Os$_{2}$Al$_{3}$-type Ru$_{2}$Al$_{3}$(110) with a thin melt-quenched TiN cap, 44×10¹⁸ atoms/m² layer, arithmetic mean of 2 samples, lateral supercell area 155 Å² by r2SCAN + Boltzmann transport (remark: this method missed its lab check on pure metals; a learned potential made the layer; so thin a layer can crystallize, which makes the result depend on the cell) => diffuse scattering fraction 1 - p (0 for specular scattering) 0.785, one surface's contribution to (ρ − ρ$_{0}$)d in a thick film, averaged over all current directions 40.01 μΩ cm nm, excess resistivity × film thickness per surface, thick-film limit, for current flow along [1$\bar{1}$0] 23.98 μΩ cm nm, excess resistivity × film thickness per surface, thick-film limit, for current flow along [001] 56.06 μΩ cm nm
H adatom on freestanding monolayer 1T-PtSe$_{2}$ by r2SCAN+rVV10+SOC (remark: such values missed their lab check) => (0/+) CTL above the VBM 0.30 eV, (0/+) CTL below the CBM 1.09 eV, CTL (+1/0) w.r.t. vacuum -5.45 eV, (-/0) CTL above the VBM 1.33 eV, (-/0) CTL below the CBM 0.06 eV, CTL (0/-1) w.r.t. vacuum -4.42 eV
tetragonal P4mm PbTiO$_{3}$(001) ferroelectric capacitor with Pt(001) electrodes under short-circuit boundary conditions, 17 cation planes thick, ending in TiO2, fcc Pt strained to fit the film, abrupt single-domain model, with Zr in place of all the outermost cations at its top interface, polarized toward the top interface by r2SCAN+rVV10 (remark: not checked against measurements; a band edge is near the Fermi level in r2SCAN+rVV10, so carriers may spill into the film) => change in electron barrier height at the top interface relative to the stoichiometric interface 1.49 eV
isolated Ne⁰–Zn⁰ atom pair, lowest state found, E(AB) − E(A) − E(B) by scalar-relativistic r2SCAN (remark: not checked against measurements) => pair potential V(r) at r = 0.45 Å 806.9 eV, pair potential V(r) at r = 0.5 Å 590.2 eV, pair potential V(r) at r = 0.6 Å 336.8 eV, pair potential V(r) at r = 0.7 Å 204.8 eV, pair potential V(r) at r = 0.8 Å 128.3 eV, pair potential V(r) at r = 0.9 Å 78.83 eV
Si, Sc$_{\mathrm{i}}$ center, μ$_{tot}$(q = +3) = 0 μB, μ$_{tot}$(q = +2) = 1 μB by r2SCAN (remark: one charge would lose its carrier to a band; such values missed their lab check) => Franck–Condon shift d$_{FC}$ in charge state +3, from the geometry of charge state +2 0.05 eV, electron–phonon coupling strength (Huang–Rhys factor) in charge state +3, from the geometry of charge state +2 1.8, effective vibrational energy ħΩ of the charge +3 state along the +3/+2 configuration coordinate 30 meV, Franck–Condon shift d$_{FC}$ in charge state +2, from the geometry of charge state +3 0.05 eV, electron–phonon coupling strength (Huang–Rhys factor) in charge state +2, from the geometry of charge state +3 1.7, effective vibrational energy ħΩ of the charge +2 state along the +3/+2 configuration coordinate 30 meV
InGaZnO$_{4}$ (space group P2/m), O$_{\mathrm{i}}$ center, ordered-cation model, N↑ − N↓ equivalent to 1 μB at q = +1 and 0 μB at q = 0 by r2SCAN (remark: one charge would lose its carrier to a band; such energies were too low in their lab check) => vertical transition energy for radiative electron capture, initial charge state +1 0.79 eV, vertical excitation energy from the VBM to the defect level, initial charge state +1 1.00 eV
cyclo[C(CH$_{2}$CH$_{3}$)CH$_{2}$CH$_{2}$CHCHCH]* on Mo(111) by detailed balance with unit sticking on optB88-vdW//rev-vdW-DF2 (remark: the same calculation in rev-vdW-DF2 missed its lab check on binding energies) => lg(k$_{des}$/s⁻¹) at T = 200 °C -8.0, lg(k$_{des}$/s⁻¹) at T = 300 °C -3.4, lg(k$_{des}$/s⁻¹) at T = 400 °C -0.1
OH-terminated amorphous Al$_{2}$O$_{3}$ (7.2 OH nm⁻²), tetrakis(ethylmethylamido)hafnium adsorbed, supercell area 2.22 nm², p$_{gas}$ = 10 Pa by transition-state theory on r2SCAN+rVV10 (remark: not checked against measurements; includes a surface proton's move; one patch of a glass that a learned potential made; the slab has a lower form) => log₁₀ of the equilibrium fractional surface coverage of the undissociated molecule at 250 °C, reactions excluded -3.8
short-circuited SrMoO$_{3}$(001)/wurtzite Al$_{0.67}$Sc$_{0.33}$N(0001)/SrMoO$_{3}$(001) capacitor with SrO-terminated electrodes, 8 cation planes thick, ordered alloy with zigzag chains of the rarer cation, cubic perovskite SrMoO3 strained to fit the film, abrupt single-domain model, planes counted from the interface that the polarization points away from by r2SCAN+rVV10 (remark: not checked against measurements; an electrode reconstructed) => average cation Bader charge in cation layer 7 2.22 e, average cation Bader charge in cation layer 8 2.21 e
C (space group Fd-3m), interstitial Ag by r2SCAN => Bader charge on Ag for defect charge state q = +1 0.72 e, Bader charge on Ag for defect charge state q = 0 0.73 e, Bader charge on Ag for defect charge state q = -1 0.62 e
amorphous indium gallium zinc oxide with an atomic ratio of In:Ga:Zn = 2:1:2, Zn atom (bonded to 5 O at 1.96 to 2.22 Å), no defects, quench #2 by r2SCAN with semicore states (remark: such values missed their lab check; a learned potential made the glass) => zinc-67 quadrupolar coupling C_Q 15.0 MHz
W(CH$_{3}$)(ads) → W(CH$_{2}$)(ads) + H(ads) on Si-terminated tetragonal WSi$_{2}$(112) by RPBE//rev-vdW-DF2 (remark: the barrier may be too low, as DFT didn't follow the whole path) => activation energy (E$_{a}$) relative to the adsorbed reactant state 0.91 eV
bixbyite In$_{2}$O$_{3}$ (space group Ia$\bar{3}$), (Ge$_{\mathrm{In}}$ + N$_{\mathrm{O}}$) complex, charge 0, C1 symmetry, local vibrational mode: the only one by PBEsol at r2SCAN's lattice (remark: its lab check passed, but had no case like this) => harmonic frequency ω 680 1/cm
gaseous [InF3]2, name: indium trifluoride dimer by ωB97X-D3(BJ) => per-atom In Hirshfeld charge 0.90 e, minimum Hirshfeld charge on a single F atom -0.32 e, most positive Hirshfeld charge on a single F atom -0.25 e
zinc-blende AlAs (space group F-43m), Li on Al's site, charge -2, no free-carrier scattering, 1e20 defects/cm³ by HSE06 (partly with r2SCAN force constants) + T-matrix and Boltzmann transport (remark: the same calculation in r2SCAN missed its lab check on dopants that give free carriers; the defect's scattering is probably a little low; the change in the bonds probably reaches beyond the atoms calculated) => phonon thermal conductivity at 300 K with defect-induced force-constant changes but no mass difference 37.1 W/(m·K)
RuCl2(CO) adsorbed on Ru/Si-terminated CsCl-type RuSi(110) by RPBE//rev-vdW-DF2 (remark: the same calculation in rev-vdW-DF2 missed its lab check) => formation energy relative to Ru(s), CH$_{4}$(g), H$_{2}$O(g), HCl(g) and H$_{2}$(g) 1.14 eV